Calculated properties

[r²SCAN] Cr2ZnN [P63/mmc]: net magnetic moment μ = 0.00 Bohr magnetons per atom
[r²SCAN+U] monoclinic manganese gallium oxide MnGa3O6 [C2/m, #12]: calculated minimum direct band gap = 1.53 eV
[r²SCAN] cubic V-Ru-Tl compound V6RuTl [Pm-3, #200], (110) facet: WF = 3.79 eV
[r²SCAN] Mn5Co2Al [Pmn21], (010) surface: specific surface energy = 1.92 J/m^2
[GGA-PBEsol] rhombohedral Ti-Mo-Al compound Ti15Mo6Al7 [R-3, #148]: volume = 15.6 A^3/atom
[r²SCAN] Be6C2O3 [R-3c], (11-20) surface (remark: perhaps lowered by a distortion): specific surface energy = 0.01 J/m^2
[r²SCAN] LiBe2AlO4 [P3m1]: ΔHf = -2.95 eV/atom
[r²SCAN] trigonal Ti-Ta-Mn compound TiTa3Mn8 [P3m1, #156] (remark: the magnetic order is undecided): net magnetic moment μ = 0.42 Bohr magnetons per atom
[r²SCAN] orthorhombic ruthenium silicide Ru3Si [Pmma, #51]: ΔHf = -0.28 eV/atom
[r²SCAN+rVV10] orthorhombic ruthenium iridium oxide RuIrO5 [Pmn21, #31]: mass per unit volume = 7.87 g/cm³, cohesive energy (E_coh) = 5.01 eV/atom, D(EF) = 0.304 per eV per atom
[r²SCAN] L12 Al3Sc [Pm-3m, #221]: K0 = 94 GPa; vs experiment: bulk modulus = 99 GPa (L1_2, 298 K)
[r²SCAN+rVV10] trigonal gallium vanadium sulfide Ga2V3S6 [P-3, #147]: G = 41 GPa, Young's modulus = 104 GPa
[r²SCAN+U] MnOF [P-421m]: calculated minimum direct band gap = 0.21 eV
[r²SCAN+U] trigonal Ga2In2FeZnO7N [P3m1, #156]: volume = 11.7 A^3/atom
[r²SCAN+U] monoclinic WNiSiO6 [P21, #4]: mass per unit volume = 5.92 g/cm³, E_compound − E_competing phases = 48 meV per atom
[r²SCAN+U] orthorhombic Fe2SrSiO5 [P212121, #19]: ΔHf = -2.41 eV/atom